Computed values

According to DFT-r2SCAN, triclinic GaNi2SeS2 (P1, no. 1) (calculated at 300 K) has a third- to second-order force ratio F3/F2 in percent at classical thermal displacements of 21, a four-phonon scattering as a percentage of all scattering of heat-carrying phonons of 15 and a percentage of κ_lat carried by phonon coherences of 4.